crystal  space group  case  functional  result
BaCa2SbP  P4mm  at 600 K  r²SCAN+rVV10  a-axis lattice thermal conductivity 1.5 W/mK; κ_L along b 1.5 W/mK; κ_L,c 0.79 W/mK
M-type LuTaO4  C2/c  holes  r²SCAN + SOC  thermopower S with 1e+18 carriers/cm³ at 300 K 650 μV K⁻¹; thermopower S with 1e+19 carriers/cm³ at 300 K 452 μV K⁻¹; thermopower S with 1e+20 carriers/cm³ at 300 K 259 μV K⁻¹; thermopower S with 1e+21 carriers/cm³ at 300 K 98 μV K⁻¹
KMnGa2(PO4)3·2H2O  C2/c, #15  -  r²SCAN+U and HSE06  static dielectric constant 8.5
Ge1 Rh2 V1  I4/mmm, #139  -  DFT (PBEsol)  bulk resistivity at room temperature 47.0 μΩ·cm
Ag2BeSnSe4  I-42m  holes  HSE06 + SOC  thermopower S with 1e+18 carriers/cm³ at 300 K 405 μV K⁻¹; thermopower S with 1e+19 carriers/cm³ at 300 K 244 μV K⁻¹; thermopower S with 1e+20 carriers/cm³ at 300 K 146 μV K⁻¹; thermopower S with 1e+21 carriers/cm³ at 300 K 67 μV K⁻¹
MgIn6WO12  P-1  -  r²SCAN+U  average on-site force constant of Mg 189 N/m; average on-site force constant of In 255 N/m; average on-site force constant of W 462 N/m; average on-site force constant of O 193 N/m
C2 Sb1 Se1 Zr4  P-6m2, #187  -  DFT (r2SCAN)  plasma energy ħω_p 3.8 eV; root mean square electron velocity on the Fermi surface 0.49 ×10⁶ m/s; ħω_ln 16 meV; ħω̄_2 26 meV; EPC constant λ × second moment of the phonon energy ⟨ω²⟩ 390 meV²; energy below which phonons contribute 50% of the EPC constant λ 15 meV
LaScNi2Si2  P-3m1  -  DFT (r2SCAN)  Drude plasma frequency in the a direction 4.0 eV; Drude plasma energy ħω_p in the c direction 3.4 eV
MnHf(AsO4)2  I-4m2  at 600 K  r²SCAN+U  median phonon mean free path for heat conduction 12 nm; median group velocity of heat-carrying phonons 3.1 km s⁻¹; median phonon lifetime (heat-carrying modes) 3.9 ps
Ag1 As1 Ca1 O4  Cmcm, #63  n-type conduction  HSE06 + SOC  thermopower S with 1e+18 carriers/cm³ at 900 K -516 μV K⁻¹; thermopower S with 1e+19 carriers/cm³ at 900 K -320 μV K⁻¹; thermopower S with 1e+20 carriers/cm³ at 900 K -142 μV K⁻¹
LiIO3  P63  -  DFT (r2SCAN)  maximum longitudinal piezoelectric stress coefficient 1.37 C/m²; max. longitudinal piezo coefficient d 27.9 pC/N; largest shear piezoelectric strain coefficient 55.8 pC/N; magnitude of the hydrostatic piezoelectric coefficient d_h 28.2 pC/N; longitudinal g_max 268 mV m/N; maximum k_t² 35.2 %
Cu2 Rb1 S4 V1  Ama2, #40  -  DFT (r2SCAN)  static dielectric constant 8.2
Au2 Sr3  R-3, #148  -  DFT (r2SCAN)  percent change in lattice parameter a per 1% change in volume 0.43; percent expansion of the c axis for 1% volume expansion 0.15
wurtzite GaSb  P63mc  electrons  HSE06 + SOC  thermopower S with 1e+18 carriers/cm³ at 600 K -391 μV K⁻¹; thermopower S with 1e+19 carriers/cm³ at 600 K -213 μV K⁻¹; thermopower S with 1e+20 carriers/cm³ at 600 K -142 μV K⁻¹
ilmenite-type ZnSnO3  R-3  electrons  r²SCAN + SOC  thermopower S with 1e+18 carriers/cm³ at 600 K -394 μV K⁻¹; thermopower S with 1e+19 carriers/cm³ at 600 K -204 μV K⁻¹; thermopower S with 1e+20 carriers/cm³ at 600 K -66 μV K⁻¹
Cr1 F6 Ir1  R-3, #148  -  r²SCAN+U  one-dimensional rms displacement of Cr atoms at 298 K 0.066 Å; one-dimensional rms displacement of Ir atoms at 298 K 0.062 Å; one-dimensional rms displacement of F atoms at 298 K 0.095 Å